Simulation summary

At the PBEsol on HSE06 geometries level, a V_Al center in theta-aluminum(III) oxide (net charge 0, electron spin 3/2, host Al site with 4 bonds to O averaging 1.77 Å, symmetry close to C2) (remark: the ground state is unsure) shows a net spin on all the Al atoms of -0.03 electrons and a net spin on all the O atoms of 3.03 electrons.
At the rev-vdW-DF2 level, the band of the Si-Cl stretch of Cl bonded to Si (mixed with the motion of the slab's own bonds; one mode per cell) at the reacting site after the step SiHCl3(g) → SiHCl2* + Cl* (at two bonded surface atoms (bare Si and bare Si)) on otherwise hydrogen-terminated Si(110) surface (cell covering 1.3 square nanometres) (remark: the product may have lower forms) shows a harmonic wavenumber of 495 cm-1.
According to CCSD(T)//ωB97X-D3(BJ), the gas-phase dissociative ionization e⁻ + tBuNHNH2 → (CH3)2CNHNH2⁺ + CH3 + 2 e⁻ (parent molecule: tert-butylhydrazine) has a thermochemical threshold energy at 0 K of 8.61 eV.
According to GGA-PBEsol, B2 TiOs (Pm-3m) (r2SCAN structure) has a product ρλ of resistivity and mean free path (constant mean free path) of 19.0 ×10⁻¹⁶ Ω m².
According to r2SCAN+rVV10, one N2 molecule in SiO₂ (amorphous, low density) (single-cell bottleneck, center-to-nearest-atom distance 2.89 Å in the pristine glass, closest approach 2.94 Å between N and O, evaluated at the transition state) (remark: the glass is a bond-switching model; the top is approximate, as no saddle converged) has a harmonic wavenumber of the guest with the glass held still (highest mode) of 2500 cm-1, a harmonic wavenumber of the guest with the glass held still (2nd highest mode) of 140 cm-1, a harmonic wavenumber of the guest with the glass held still (3rd highest mode) of 120 cm-1, a harmonic wavenumber of the guest with the glass held still (4th highest mode) of 90 cm-1 and a harmonic wavenumber of the guest with the glass held still (5th highest mode) of 80 cm-1.
According to RPBE, the Σ35 (513)[11-2] symmetric tilt grain boundary in CsCl-type RuAl (remark: not checked against measurements) has a grain boundary energy of 1.589 J/m².
At the r²SCAN level, wurtzite-type AlN containing Hf at 6.25% of cation sites and charge-balancing cation vacancies at 2.08% of cation sites ((0001) film, +2% epitaxial strain, one Al₄₄Hf₃N₄₈ SQS supercell) (remark: not checked against measurements) shows a lattice constant a of 3.205 Å and a lattice constant c of 4.933 Å.
At the HSE06 + transition-state theory with r2SCAN prefactors level, an O vacancy in amorphous In-Ga oxide (In:Ga = 3:1) (180-atom sample no. 8) (remark: a learned potential made the glass; not checked against measurements; corrected for the glass's own relaxation) shows a log10 of the defect's diffusivity in cm²/s (charge +2, at 100 °C) of -21.4, a log10 of the defect's diffusivity in cm²/s (charge +2, at 200 °C) of -16.8, a log10 of the defect's diffusivity in cm²/s (charge +2, at 300 °C) of -13.8 and a log10 of the defect's diffusivity in cm²/s (charge +2, at 400 °C) of -11.7.
At the LC-ωPBE-D3(BJ)/SMD//B3LYP-D4 level, HO₂⁻-induced Si–O scission in Si(OH)₂F-OSi(OH)₃ (a cluster mimicking SiO₂) in aqueous medium via a pathway that preserves the reagent's O–O bond (3 additional explicit water molecules, 1 M etchant, associative mechanism) (remark: this method missed its lab check) shows a Gibbs energy barrier at 25 °C (largest rise from the reactants or any minimum reached first) of 55.8 kJ/mol and a log10 of the Eyring rate per bond in s⁻¹ (25 °C, 1 mol/L of etchant) of 3.0.
At the optB88-vdW//rev-vdW-DF2 level, CHCHO* → C₂H₂* + O* on Rh(111) (remark: the same calculation in rev-vdW-DF2 missed its lab check) shows an activation barrier from the adsorbed reactant of 1.29 eV.
According to HSE06-D3(BJ)//r2SCAN+rVV10, the reaction O-H* + SiPh(OMe)3 → O-SiPh(OMe)2* + MeOH (SiPh(OMe)3 = trimethoxy(phenyl)silane) on amorphous HfO₂ with 6.7 OH/nm² (cell footprint 1.19 nm²) (remark: r2SCAN+rVV10 missed its lab check on barriers; one patch of a glass that a learned potential made; the saddle covers only part of the step) has a transition-state energy (relative to the separated reactants) of -1.06 eV.
At the HSE level, a Hᵢ center in HfSiO₄ (hafnium(IV) silicate) (I4₁/amd) (lowest formation energy configuration for each q) (remark: not checked against measurements) shows a relaxation volume (charge +1, Fermi level at the valence band top) of 1.9 Å³, a relaxation volume (charge +1, Fermi level at the conduction band bottom) of 5.8 Å³, a slope of the formation energy with tensile biaxial strain in the (001) plane (charge +1, Fermi level at the valence band top) of -38 meV/%, a slope of the formation energy with tensile strain under uniaxial stress along [100] (charge +1, Fermi level at the valence band top, minimum over orientations) of -51 meV/% and a slope of the formation energy with tensile strain under uniaxial stress along [100] (charge +1, Fermi level at the valence band top, maximum over orientations) of 15 meV/%.